Computed values

Crystal & Space group & Theory & Result \\
\hline
Ho7PtI12 & R-3 & r2SCAN+rVV10 & mean net atomic charge of Ho from Bader analysis 1.68 e; mean net atomic charge of Pt from Bader analysis -3.22 e; mean net atomic charge of I from Bader analysis -0.71 e \\
KAsF₆ & R3̄m, rhombohedral & r²SCAN & mean net atomic charge of K from Bader analysis 0.93 e; mean net atomic charge of As from Bader analysis 3.27 e; mean net atomic charge of F from Bader analysis -0.70 e \\
Co₃Rh₅ & Cmmm, orthorhombic & r²SCAN & mean net atomic charge of Co from Bader analysis 0.42 e; mean net atomic charge of Rh from Bader analysis -0.25 e \\
Er₄Si₂O₇S₃ & I4₁/amd, tetragonal & r²SCAN & mean net atomic charge of Er from Bader analysis 2.16 e; mean net atomic charge of Si from Bader analysis 3.32 e; mean net atomic charge of O from Bader analysis -1.61 e; mean net atomic charge of S from Bader analysis -1.33 e \\
Cs₃OCl & Pnma, orthorhombic & r2SCAN+rVV10 & mean net atomic charge of Cs from Bader analysis 0.77 e; mean net atomic charge of O from Bader analysis -1.44 e; mean net atomic charge of Cl from Bader analysis -0.86 e \\
La₄RuPt & C2/c, monoclinic & r²SCAN & mean net atomic charge of La from Bader analysis 0.98 e; mean net atomic charge of Ru from Bader analysis -1.91 e; mean net atomic charge of Pt from Bader analysis -2.00 e \\
Tl₃Mn₂CrS₆ & C2/m, monoclinic & r²SCAN & mean net atomic charge of Tl from Bader analysis 0.57 e; mean net atomic charge of Mn from Bader analysis 1.34 e; mean net atomic charge of Cr from Bader analysis 1.41 e; mean net atomic charge of S from Bader analysis -0.97 e \\
Ba₂Mg₅Ag₄ & Fmmm, orthorhombic & r²SCAN & mean net atomic charge of Ba from Bader analysis 1.18 e; mean net atomic charge of Mg from Bader analysis 1.18 e; mean net atomic charge of Ag from Bader analysis -2.07 e \\
ZnV₂Te₄ & I4₁/amd, tetragonal & r2SCAN+rVV10 & mean net atomic charge of Zn from Bader analysis 0.57 e; mean net atomic charge of V from Bader analysis 1.17 e; mean net atomic charge of Te from Bader analysis -0.73 e \\
C13H15NO4Zn & P-1 & r2SCAN+rVV10 & mean net atomic charge of N from Bader analysis -1.36 e; mean net atomic charge of H from Bader analysis 0.09 e; mean net atomic charge of Zn from Bader analysis 1.38 e; mean net atomic charge of C from Bader analysis 0.28 e; mean net atomic charge of O from Bader analysis -1.25 e \\
HoCu4Au & F-43m & r²SCAN & mean net atomic charge of Ho from Bader analysis 1.61 e; mean net atomic charge of Cu from Bader analysis -0.19 e; mean net atomic charge of Au from Bader analysis -0.86 e \\
WCrIr₂ & I4/mmm, tetragonal & r²SCAN & mean net atomic charge of W from Bader analysis 0.97 e; mean net atomic charge of Cr from Bader analysis 0.90 e; mean net atomic charge of Ir from Bader analysis -0.93 e \\
CaCuSb & P6̄m2, hexagonal & r²SCAN & mean net atomic charge of Ca from Bader analysis 1.44 e; mean net atomic charge of Cu from Bader analysis -0.30 e; mean net atomic charge of Sb from Bader analysis -1.14 e \\
Ti5AuZn6 & Immm & r²SCAN & mean net atomic charge of Ti from Bader analysis 1.01 e; mean net atomic charge of Au from Bader analysis -1.12 e; mean net atomic charge of Zn from Bader analysis -0.66 e \\
Ca₂ScPt₃Ge₄ & P4̄m2, tetragonal & r²SCAN & mean net atomic charge of Ca from Bader analysis 1.44 e; mean net atomic charge of Sc from Bader analysis 1.55 e; mean net atomic charge of Pt from Bader analysis -1.31 e; mean net atomic charge of Ge from Bader analysis -0.12 e \\
La₂Rh₃AuGe₄ & P4̄m2, tetragonal & r²SCAN & mean net atomic charge of La from Bader analysis 1.60 e; mean net atomic charge of Rh from Bader analysis -0.82 e; mean net atomic charge of Au from Bader analysis -0.77 e; mean net atomic charge of Ge from Bader analysis 0.01 e \\
Sr3Mn2PuO9 & P-3m1 & r2SCAN+U & mean net atomic charge of Sr from Bader analysis 1.63 e; mean net atomic charge of Mn from Bader analysis 1.99 e; mean net atomic charge of Pu from Bader analysis 2.42 e; mean net atomic charge of O from Bader analysis -1.25 e \\
ScTiP & Pnma, orthorhombic & r²SCAN & mean net atomic charge of Sc from Bader analysis 1.43 e; mean net atomic charge of Ti from Bader analysis 0.72 e; mean net atomic charge of P from Bader analysis -2.16 e \\
MgFe₂NiC & P4/mmm, tetragonal & r²SCAN & mean net atomic charge of Mg from Bader analysis 1.57 e; mean net atomic charge of Fe from Bader analysis 0.08 e; mean net atomic charge of Ni from Bader analysis -0.31 e; mean net atomic charge of C from Bader analysis -1.42 e \\
Y₂Ru₃Si & P6₃/mmc, hexagonal & r²SCAN & mean net atomic charge of Y from Bader analysis 1.56 e; mean net atomic charge of Ru from Bader analysis -0.96 e; mean net atomic charge of Si from Bader analysis -0.25 e \\
FeThCl₆ & C2/c, monoclinic & r2SCAN+U+rVV10 & mean net atomic charge of Fe from Bader analysis 1.36 e; mean net atomic charge of Th from Bader analysis 2.62 e; mean net atomic charge of Cl from Bader analysis -0.66 e \\
KBe2F5 & C2 & r²SCAN & mean net atomic charge of K from Bader analysis 0.92 e; mean net atomic charge of Be from Bader analysis 1.78 e; mean net atomic charge of F from Bader analysis -0.90 e \\
Ti6NbAl5 & Cmmm & r²SCAN & mean net atomic charge of Ti from Bader analysis 0.83 e; mean net atomic charge of Nb from Bader analysis -0.59 e; mean net atomic charge of Al from Bader analysis -0.88 e \\
Sr₃Y₂UN₆ & C2/m, monoclinic & r²SCAN & mean net atomic charge of Sr from Bader analysis 1.42 e; mean net atomic charge of Y from Bader analysis 2.00 e; mean net atomic charge of U from Bader analysis 2.45 e; mean net atomic charge of N from Bader analysis -1.79 e \\